Simulation summary

r2SCAN meta-GGA run on Ga2NSb (P3m1) finished: V/N = 19.1 Å^3/atom
GGA-PBEsol run on RhCo (#12) finished: V/N = 12.0 Å^3/atom
HSE06 hybrid DFT run on B3Al4As6Sb (Imm2) finished: V/N = 19.3 Å^3/atom
optPBE-vdW run on CaCoNiSn2 (#119) finished: V/N = 20.8 Å^3/atom
GGA-PBEsol run on HfZrPd12In2 (#139) finished: V/N = 15.6 Å^3/atom
HSE06 hybrid DFT run on LaSb2O4Cl (#123) finished: V/N = 16.6 Å^3/atom
GGA-PBEsol run on WAs2 (C2/m) finished: V/N = 16.7 Å^3/atom
EAM (force field) run on Ag2Al (#59), -0.5% biaxial strain in the (001) plane finished: V/N = 16.7 Å^3/atom